DFT results

## Ta6SnSb (Pm-3)
r²SCAN results
compression modulus: 196 GPa

## Sc3Al2Ge4 (C2/m)
r²SCAN results
compression modulus: 82 GPa

## yttrium nickel borocarbide (I4/mmm)
r²SCAN results
compression modulus: 194 GPa
experiment: bulk modulus = 200 GPa (298 K, compression under pressure)

## NiIr5 (Pmmn)
r²SCAN results
compression modulus: 345 GPa

## La3YAl4 (P4/mmm)
r²SCAN results
compression modulus: 54 GPa

## CaSnSe3 (R-3)
r2SCAN+rVV10 results
compression modulus: 53 GPa

## phosphorus trichloride (Pnma)
r2SCAN+rVV10 results
compression modulus: 9 GPa

## NiPdCu6 (P4/mmm)
r²SCAN results
compression modulus: 173 GPa

## Sr2CoScO5 (P2_1)
r2SCAN+U results
compression modulus: 79 GPa

## ordered Cu4Te0.5S2.5 (F-43m)
r²SCAN results
compression modulus: 89 GPa

## Sc4C2S (Cmcm)
r²SCAN results
compression modulus: 120 GPa

## Co2O(PO4) (C2/c)
r2SCAN+U results
compression modulus: 162 GPa

## HoCuIn (P-62m)
r²SCAN results
compression modulus: 86 GPa

## Cu3Ga2(SeO3)6 (P2_1/c)
r²SCAN results
compression modulus: 61 GPa

## VPt2Ag (P4/mmm)
r²SCAN results
compression modulus: 179 GPa

## YRu2Ge2 (I4/mmm)
r²SCAN results
compression modulus: 147 GPa

## La3MgZn (Cmcm)
r²SCAN results
compression modulus: 34 GPa

## BaAc2ZnO5 (I4/mcm)
r²SCAN results
compression modulus: 108 GPa

## RhPdPt (P3m1)
r²SCAN results
compression modulus: 204 GPa

## YWO4 (C2)
r2SCAN+U results
compression modulus: 163 GPa

## BaDy2S4 (Pnma)
r2SCAN+rVV10 results
compression modulus: 67 GPa

## MnNi6Sb (P-6m2)
r²SCAN results
compression modulus: 179 GPa

## La2Pd3ZnSi4 (P-4m2)
r²SCAN results
compression modulus: 121 GPa

## alpha-Tl2Te2O5
r2SCAN+rVV10 results
compression modulus: 24 GPa

## Sc2Mn2Ge2C (C2/m)
r²SCAN results
compression modulus: 103 GPa

## YPd6Sb4 (P-6m2)
r²SCAN results
compression modulus: 122 GPa

## Ag2In2Te3Se (C2)
r2SCAN+rVV10 results
compression modulus: 46 GPa

## LaTiVO6 (P3)
r²SCAN results
compression modulus: 132 GPa

## Cu13Ge3WS16 (P-43n)
r²SCAN results
compression modulus: 80 GPa

## ordered Sn0.5Ge0.5As (Ima2)
r²SCAN results
compression modulus: 65 GPa

## La3BiSn4O14 (R-3m)
r²SCAN results
compression modulus: 173 GPa

## MoMnB2 (Amm2)
r²SCAN results
compression modulus: 256 GPa